{"formula": "Cu6TiGeSe8", "sg": "F-43m", "xc": "r²SCAN", "R(450 nm) [%]": 42, "R(550 nm) [%]": 35, "R(633 nm) [%]": 28, "R(650 nm) [%]": 27}
{"formula": "ZrTa4Nb", "sg": "P-3m1, #164", "xc": "r²SCAN", "R(450 nm) [%]": 42, "R(550 nm) [%]": 36, "R(633 nm) [%]": 64, "R(650 nm) [%]": 69}
{"formula": "Ru4Ir5", "sg": "I4/mmm, #139", "xc": "r²SCAN", "R(450 nm) [%]": 76, "R(550 nm) [%]": 75, "R(633 nm) [%]": 75, "R(650 nm) [%]": 76}
{"formula": "ScMo3", "sg": "Immm, #71", "xc": "r²SCAN", "R(450 nm) [%]": 58, "R(550 nm) [%]": 63, "R(633 nm) [%]": 64, "R(650 nm) [%]": 64}
{"formula": "CaLa4As5", "sg": "Immm", "xc": "r2SCAN+rVV10", "R(450 nm) [%]": 27, "R(550 nm) [%]": 28, "R(633 nm) [%]": 27, "R(650 nm) [%]": 28}
{"formula": "Rh3Ir4", "sg": "I4/mmm, #139", "xc": "r²SCAN", "R(450 nm) [%]": 77, "R(550 nm) [%]": 79, "R(633 nm) [%]": 78, "R(650 nm) [%]": 78}
{"formula": "Nb5Mo4Au", "sg": "P4/mmm, #123", "xc": "r²SCAN", "R(450 nm) [%]": 56, "R(550 nm) [%]": 58, "R(633 nm) [%]": 65, "R(650 nm) [%]": 66}
{"formula": "Ba2SnGe3", "sg": "Fmmm, #69", "xc": "r²SCAN", "R(450 nm) [%]": 42, "R(550 nm) [%]": 37, "R(633 nm) [%]": 39, "R(650 nm) [%]": 39}
{"formula": "Ca3Au4Al2", "sg": "C2/m, #12", "xc": "r²SCAN", "R(450 nm) [%]": 60, "R(550 nm) [%]": 58, "R(633 nm) [%]": 61, "R(650 nm) [%]": 62}
{"formula": "Rb4InGe3Br12", "sg": "Im-3m, #229", "xc": "r2SCAN+rVV10", "R(450 nm) [%]": 30, "R(550 nm) [%]": 32, "R(633 nm) [%]": 24, "R(650 nm) [%]": 22}
{"formula": "CaAu7Ga2Sn2", "sg": "Cmmm, #65", "xc": "r²SCAN", "R(450 nm) [%]": 73, "R(550 nm) [%]": 73, "R(633 nm) [%]": 74, "R(650 nm) [%]": 74}
{"formula": "Ag2AuSnS4", "sg": "I-42m, #121", "xc": "r²SCAN", "R(450 nm) [%]": 18, "R(550 nm) [%]": 23, "R(633 nm) [%]": 23, "R(650 nm) [%]": 23}
{"formula": "HoB2C2", "sg": "P4/mbm, #127", "xc": "r²SCAN", "R(450 nm) [%]": 21, "R(550 nm) [%]": 24, "R(633 nm) [%]": 47, "R(650 nm) [%]": 47}
{"formula": "Sr3IrZn", "sg": "Pmmn, #59", "xc": "r²SCAN", "R(450 nm) [%]": 42, "R(550 nm) [%]": 45, "R(633 nm) [%]": 43, "R(650 nm) [%]": 43}
{"formula": "Sr2Mg2Pt", "sg": "C2/c, #15", "xc": "r²SCAN", "R(450 nm) [%]": 49, "R(550 nm) [%]": 57, "R(633 nm) [%]": 63, "R(650 nm) [%]": 64}
{"formula": "LaAu2Sn", "sg": "Fm-3m, #225", "xc": "r²SCAN", "R(450 nm) [%]": 37, "R(550 nm) [%]": 62, "R(633 nm) [%]": 68, "R(650 nm) [%]": 69}